Computed values

W(110) surface with a 1/2 ML (2×1) oxygen overlayer in threefold sites, surface O atom (bonded to 3 W, and to Hf of the adsorbate; 0.1 Å above the adsorbate-free surface's top heavy atom; one of 2 alike) beside the adsorbed product of the step Hf(NMe2)4 → Hf(NMe2)3* + NMe2*, coverage 0.88 per nm² / r²SCAN+rVV10 (remark: the product may have lower forms) / shortest bond length O-W: 2.05 Å / longest bond length O-W: 2.21 Å / bond length O-Hf (to the adsorbate): 2.22 Å